Formula & Space group & Case & Theory & Remark & Result \\
\hline
interstitial O in non-crystalline InGaZnO$_{4}$ & - & averaged across sites & HISS + transition-state theory with r²SCAN prefactors & a learned potential made the glass; not checked against measurements; it may sooner change its charge at some sites; a lower hop is often missed & decimal logarithm of the per-second rate at which the extra oxide ion moves on over the lowest barrier, charge -2, at 100 °C -0.9; decimal logarithm of the per-second rate at which the extra oxide ion moves on over the lowest barrier, charge -2, at 250 °C 3.2; decimal logarithm of the per-second rate at which the extra oxide ion moves on over the lowest barrier, charge -2, at 400 °C 5.4 \\
Nb & Im$\bar{3}$m & shear plane (110), shear direction [1$\bar{1}$0], remaining stresses zero & r²SCAN & - & frequency of the softest non-translational phonon mode in a small supercell under 3.5% shear strain (negative values denote imaginary modes) 2.18 THz \\
ZnO & - & Cr-on-Zn substitution (Cr$_{Zn}$), q = +1, S = 3/2, without phonon–carrier scattering, n$_{def}$ = 1×10²⁰ cm⁻³ & HSE06 (partly with r²SCAN force constants) + T-matrix and Boltzmann transport & the same calculation in r2SCAN missed its lab check on dopants that give free carriers; the defect's scattering is probably a little low; leaves out scattering by the defect's spin or reorientation & average inverse relaxation time for phonon-defect scattering at 1.5 THz (force-constant change ΔK only) 9.0 ns⁻¹; average inverse relaxation time for phonon-defect scattering at 2 THz (force-constant change ΔK only) 32 ns⁻¹; average inverse relaxation time for phonon-defect scattering at 3 THz (force-constant change ΔK only) 31 ns⁻¹; average inverse relaxation time for phonon-defect scattering at 4 THz (force-constant change ΔK only) 17 ns⁻¹ \\
SiO$_{2}$/Si$_{3}$N$_{4}$ & - & Si atom (bonded to 4 N at 1.65 to 1.80 Å; 2.8 Å from the defect's centre; 3.4 Å into the amorphous Si3N4 from the interface) at interstitial O (charge -2; 3.2 Å into the amorphous Si3N4 from the interface) in a stack & PBEsol ΔSCF on HSE06 geometries & atoms' shifts narrowly missed their lab check; one small model of the interface; not converged with the cell's size; the frozen core made Si's shifts 12% too large in test molecules & defect-induced shift in the Si 2p binding energy of the same atom -1.62 eV; initial-state term of ΔE$_{B}$(Si 2p) relative to the same atom in the defect-free model -1.59 eV; final-state contribution to the Si 2p core-level shift relative to the same atom without the defect -0.03 eV \\
tetragonal GeO$_{2}$ & - & Pt-on-Ge substitution (Pt$_{Ge}$), N↑ − N↓ equivalent to 1 μB at q = +1 and 0 μB at q = 0 & HSE06 & such energies were too low in their lab check & vertical PL energy, conduction band electron captured by the defect at q = +1 2.56 eV; vertical hole photoionization energy of the defect in charge state +1 1.21 eV \\
shorted capacitor of monoclinic (P21/c) ZrO2 (001) between RuAl(110) electrodes & - & 8 cation planes thick, clamped to the polar phase's lattice, twofold axis a along the polar phase's long axis, CsCl-type RuAl strained to fit the film, abrupt single-domain model & TASK on r²SCAN+rVV10 geometries & the same calculation in HSE06 missed its lab check & mean electron SBH of the two contacts 1.44 eV; hole barrier height averaged over both interfaces 3.52 eV \\
a free-standing (100) film of 6 cation layers cut from polar orthorhombic (Pca21) Hf0.5Zr0.5O2 & - & polar axis c, Hf and Zr in alternate planes, 1×2 cell, bare, doped with 2 Ga for Hf and 1 O vacancy per 51 Å² cell, dopants in the second cation layer at the face with the lower vacuum level before doping & r²SCAN+rVV10 & this method missed its lab check; the doped film is only metastable; the doped film is only metastable with the dopants in the middle & energy change on moving Ga from the film's middle to the site, negative if favorable -0.565 eV per Ga \\
ferroelectric orthorhombic HfO$_{2}$ & - & Sr-Y pair (Sr$_{Hf}$–Y$_{Hf}$), charge 0, spin 1/2, about C1 symmetry, nucleus: Hf with 7 O at 2.02 to 2.25 Å, 4.39 Å from the atom with the most spin & DD-PBE0 on HSE06 geometries & a lower, rearranged state exists; the electron may be partly the host's own & spin density integrated over the atom's Voronoi cell 0.002 electrons \\
amorphous In-Ga oxide (In:Ga = 2:1) & - & O atom (bonded to 3 In and 1 Ga; 2.61 Å from the defect) at an O vacancy holding one H (charge -1; as H on metal; the missing O was bonded to 1 In and 2 Ga; nearest metals Ga at 1.7 Å, Ga at 1.9 Å, In at 1.9 Å, In at 3.2 Å and In at 3.3 Å) & r²SCAN & such values missed their lab check; a learned potential made the glass; it may ionize in a larger cell; metals trap two of the electrons, and in HSE06 such forms are almost never as stable as charge +1 & ¹⁷O quadrupole coupling C_Q (eQV_zz/h) -3.18 MHz; quadrupolar asymmetry parameter η$_{Q}$ 0.67 \\
the aqueous cleavage of the Si-N bond of Si(SiH3)2(NH2)-NHSiH3 (a cluster model of silicon-rich nitride) by HF2⁻ & - & 3 further explicit waters, etchant at 1 mol/L, associative path & ωB97M-V/C-PCM//B3LYP-D4 & this method missed its lab check; in ωB97M-V/SMD it lies below a neighboring minimum, so is no barrier from that side & ΔG of TS1 for Si-F bond formation at 25 °C with respect to the separate reactants 44.9 kJ mol⁻¹; TS3 free energy referenced to the free reactants (H transfer, 25 °C) 17.1 kJ mol⁻¹ \\
gaseous MoCl5(NiPr2) & - & name: pentachloro(diisopropylamido)molybdenum & G0W0@ωB97X-D3(BJ)//ωB97X-D3(BJ) & not checked against measurements; spin-contaminated & binding energy of occupied level 1, counted from the highest, with levels of like energy grouped 9.0 eV; binding energy of occupied level 2, counted from the highest, with levels of like energy grouped 10.2 eV; binding energy of occupied level 3, counted from the highest, with levels of like energy grouped 10.4 eV; binding energy of occupied level 4, counted from the highest, with levels of like energy grouped 10.4 eV; binding energy of occupied level 5, counted from the highest, with levels of like energy grouped 10.8 eV; binding energy of occupied level 6, counted from the highest, with levels of like energy grouped 10.8 eV \\
HfN & Fm$\bar{3}$m & isolated 1.8 nm thick (100) slab, decomposed using atomic-sphere projections, conduction along [011] at 300 K, film of 8 atomic planes & r²SCAN & - & fraction of the ballistic conductance carried by layer 1 from the top (Hf/N) 11.7 %; fraction of the ballistic conductance carried by layer 2 from the top (Hf/N) 14.2 %; fraction of the ballistic conductance carried by layer 3 from the top (Hf/N) 11.5 %; fraction of the ballistic conductance carried by layer 4 from the top (Hf/N) 12.5 % \\
CaMgSi$_{2}$O$_{6}$ (amorphous) & - & reaction Ca-O + NH3 → Ca-NH2 + H-O of one molecule with one Ca-O bond, at one 2.44 Å bond picked as typical, with the attacked Ca bonded to 5 O, and the leaving O to 1 Si, 1 Mg and 2 Ca at angles of 90°, 95° and 123° to the bond, in the product & r²SCAN+rVV10 & a learned potential made the glass; other bonds change too & distance between the attacked Ca and the leaving O 3.71 Å; r(Ca_attacked–N_molecule) 2.59 Å; distance d(N–H) between the molecule's N and the H being transferred 5.14 Å; distance d(O–H) between the leaving and transferred atoms 1.09 Å \\
1L-SnS$_{2}$ on polar 1L-Al$_{2}$Se$_{3}$ (α-In$_{2}$Se$_{3}$ type) & - & 1×1/1×1 interface, polar sheet strained to commensurability, its P toward SnS$_{2}$, contact on its CN = 4 side & r²SCAN+rVV10 & not checked against measurements; rough, as the gap is nearly or fully closed & VBM energy difference ΔE$_{VBM}$ (SnS$_{2}$ minus polar layer) -1.946 eV; SnS$_{2}$ VBM vs. vacuum below the polar layer -8.550 eV; conduction-band offset (CBO) of SnS$_{2}$ with respect to the polar layer -1.851 eV; E$_{CBM}$(SnS$_{2}$) − E$_{vac}$(below the polar layer) -6.600 eV \\
near-interface N_O in an a-Al$_{2}$O$_{3}$/a-InGaZnO$_{4}$ stack & - & 0.6 Å into the amorphous InGaZnO4 from interface 2, at a site bonded to 1 Al + 1 Ga + 1 In, Fermi level at the VBM of amorphous InGaZnO4, against N2 molecules and O2 molecules & HISS & one site in one model; includes a wider rearrangement of the stack; not converged with the cell's size; an unsure charge correction; its depth differs with its charge; not checked against measurements & E$_{f}$ (q = +5) -6.23 eV; E$_{f}$ (q = +4) -4.00 eV \\
dissociation of adsorbed Al(N(CH$_{3}$)$_{2}$)3Br into adsorbed Al(N(CH$_{3}$)$_{2}$)3 and adsorbed Br on Al-terminated D0₂₃-ZrAl$_{3}$(110) & - & - & optB88-vdW//rev-vdW-DF2 & this method puts whole depositions too far uphill & energy of reaction with all species adsorbed separately -0.45 eV \\
clean m-ZrO$_{2}$($\bar{1}$11) & - & C atom (bonded to H, N and 2 C; one of 2 alike) of intact adsorbed SiH3(NiPr2), adsorption density 0.75 nm⁻² & r²SCAN+rVV10 & - & C-H bond distance 1.09 Å; C-N bond distance 1.49 Å; C-C bond distance 1.53 Å; vertical offset Δz from the highest non-H atom of the pre-adsorption surface 2.2 Å \\
layered hexagonal GaN co-doped with 8.33 cat% Zn and 8.33 cat% Hf, held flat & - & 0% biaxial strain relative to the wurtzite phase's (0001) plane, one Ga$_{40}$Zn$_{4}$Hf$_{4}$N$_{48}$ SQS cell & r²SCAN & not checked against measurements & relative energy (wurtzite film = 0) 446.7 meV per formula unit \\
polar orthorhombic (Pca21) Hf0.5Zr0.5O2 with Tm on 6.25% of the cation sites and compensating vacancies on 1.56% of the O sites & - & stress-free, one quasi-random Hf15Zr15Tm2O63 cell, uniform polarization reversal with oxygen crossing the cation planes, through Pbcm & r²SCAN & not checked against measurements & switching barrier E$_{b}$ 160.3 meV per formula unit; energy difference between the reversed and initial states at fixed dopant positions 3.4 meV per formula unit; P$_{s}$ along c (ΔP/2) 67.6 μC/cm2 \\
GaN & - & Fe-N pair (Fe$_{Ga}$–N$_{i}$), charge 0, spin 2, about Cs symmetry, nucleus: Ga with 4 N at 1.86 to 1.92 Å, 3.49 Å from the atom with the most spin & PBEsol on HSE06 geometries & the isotropic part lacks core polarization & isotropic hyperfine parameter a(⁶⁹Ga) -10.9 MHz; b(⁶⁹Ga) (axial hf term, A∥ = a + 2b) -0.87 MHz \\
AlAs & - & O-Si pair (O$_{As}$–Si$_{Al}$), charge 0, C3v symmetry, local vibrational mode: the 4th highest of 8, 2-fold degenerate, in a phonon gap & r²SCAN & - & kinetic energy distribution (KED) fraction for the Si atom in the defect 0.18; normalized kinetic energy distribution (KED) weight of the Al atom contributing most to the mode out of 3 nearby 0.07; mode kinetic energy fraction on the 2nd-largest contributor of 3 nearby Al atoms 0.07; mode kinetic energy fraction on the 3rd-largest contributor of 3 nearby Al atoms 0.07; proportion of the vibrational mode's kinetic energy carried by an Al neighbour 1.90 Å away from the O of the defect (greatest share of 3 such neighbours) 0.04; kinetic energy distribution (KED) fraction for the 2nd most contributing of 3 Al atoms located 1.90 Å from the defect O 0.04 \\
Si–C bond oxidation by H$_{2}$O$_{2}$ in aqueous solution for the Si(OH)F$_{2}$-CH$_{3}$ cluster model of low-k organosilicate glass & - & multistep oxidation in 1 M etchant with 3 extra explicit solvent waters & LC-ωPBE-D3(BJ)/SMD//B3LYP-D4 & this method missed its lab check; the change with temperature is unreliable & lg(k/s⁻¹) per bond from Eyring theory at 80 °C and c(etchant) = 1 mol/L -13.6 \\
ZrHfO$_{4}$ & Pc & Fe-on-Hf substitution (Fe$_{Hf}$), N↑ − N↓ equivalent to 5 μB at q = -1 and 4 μB at q = -2 & HISS & such values missed their lab check & vertical PL energy, conduction band electron captured by the defect at q = -1 1.76 eV; vertical optical transition energy for electron ionization at q = -2 3.93 eV \\
amorphous In-Ga-Zn oxide (In:Ga:Zn = 2:3:1) & - & O atom (neighbours Ga at 1.80 Å (which has 4 O), In at 2.08 Å (5 O), In at 2.12 Å (6 O); 4.0 Å from the defect) at an O vacancy holding two H (charge 0; as two H on metals; the missing O was bonded to 1 In and 2 Ga; nearest metals In at 1.9 Å, Ga at 2.0 Å, Ga at 2.5 Å, Ga at 3.2 Å and Ga at 3.6 Å) & r²SCAN & not checked against measurements; a learned potential made the glass; includes a lasting rearrangement of the glass; with the core hole its sign may differ & initial-state O 1s core-level binding energy shift relative to the O average in the defect-free film -0.08 eV; initial-state O 1s core-level binding energy shift relative to the same atom in the defect-free structure -0.68 eV \\
(100) HfF$_{4}$ & - & reaction Hf* + DME(g) → Hf(DME)* (DME = 1,2-dimethoxyethane) at a top Hf atom (originally bonded to 6 F), in-plane supercell area: 1.52 nm2 & RPBE//r²SCAN+rVV10 & not checked against measurements & reaction energy of the ligand uptake step 0.48 eV \\
H-terminated 2×1 diamond(100) surface (one H per dimer atom) carrying 4.0 adsorbed HCl per nm² & - & in-plane supercell area: 1.01 nm2 & r²SCAN+rVV10 & a rebuilt layer, which a real surface needn't reach; from a provisional projection & mean Cl-H ICOHP for added Cl bonded to 1 H -7.55 eV; mean Cl-H bond order (ICOBI) for added Cl bonded to 1 H 0.85 \\
Al$_{2}$Pt & Fm$\bar{3}$m & isolated 0.42 nm thick (110) slab, at 300 K, for charge transport in the [1$\bar{1}$0] direction in a slab of 2 atomic planes & r²SCAN & not checked against measurements & ballistic conductance normalised to width 5.90 G₀/nm; ballistic conductance per unit area 1.10 ×10¹⁵ S/m²; (G$_{bal}$/A)/(G$_{bal}$/A)_bulk 1.23; bulk-normalized conductivity (CRTA, same τ as bulk) 0.837 \\
amorphous In-Zn oxide (In:Zn = 2:1) & - & In atom (bonded to 5 O at 2.12 to 2.22 Å), defect-free, quenched sample 4 & r²SCAN with semicore states & such values missed their lab check, which had only other elements; a learned potential made the glass & nuclear quadrupole interaction constant C_Q(¹¹⁵In) 274 MHz \\
4H-SiC(000-1), with one H on each top C atom & - & etch step (*Si)3CH + NF2(g) → (*Si)3C• + NHF2(g) (NF2• taking H), 0.98 nm² cell & transition-state theory on r²SCAN+rVV10 & this method missed its lab check on barriers; on the hexagonally stacked one of this polytype's two terraces; semilocal DFT tends to lower or remove radicals' barriers; the products lie above the transition state & decadic logarithm of the barrier-crossing frequency per vacant site in s⁻¹ from the gas at 1 Torr and 25 °C -7.8; decadic logarithm of the barrier-crossing frequency per vacant site in s⁻¹ from the gas at 1 Torr and 250 °C -3.3; decadic logarithm of the barrier-crossing frequency per vacant site in s⁻¹ from the gas at 1 Torr and 600 °C -0.7; log10 of the rate constant in s⁻¹ for reaction from the adsorbed state at 25 °C -0.2; log10 of the rate constant in s⁻¹ for reaction from the adsorbed state at 250 °C 4.8 \\
the gas-phase ligand exchange In(CH3)3 + Si(CH3)3(N(CH3)2) → In(N(CH3)2)(CH3)2 + Si(CH3)4 & - & - & PW6B95-D3(BJ)//ωB97X-D3(BJ) & not checked against measurements & activation enthalpy at 298 K relative to the separated reactants on the singlet surface 113.1 kJ mol⁻¹ \\
reaction Al(CH3)3* → Al(CH3)2* + CH3* on Al/Ni-terminated NiAl(110) precovered with 1.2 dmap per nm² & - & 1.64 nm² cell, dmap: 1-dimethylamino-2-propoxide & RPBE//rev-vdW-DF2 & the layer rearranges into a lower form than its reference; counts from the reactant's rearranged layer; the top may be too high, as its layer is in a higher form than the reactant's; the search may have missed a lower arrangement of the layer & barrier height from the adsorbed reactant to the transition state 0.74 eV \\
clean amorphous Al$_{2}$O$_{3}$ surface & - & C atom (bonded to H and 2 C; C-C 1.38 to 1.39 Å; one of 2 alike) of intact adsorbed pyridine, adsorption density 0.90 nm⁻² & r²SCAN on r²SCAN+rVV10 geometries & one small patch, and a learned potential made the glass; a bond of the surface opens; less sure, as electrons probably drifted into a level that the hole pulls down & final-state Bader charge of C, including the core-hole charge -1.23 e; adsorbate's uptake of Bader electrons in response to core ionisation (overstates the charge transfer) 0.10 \\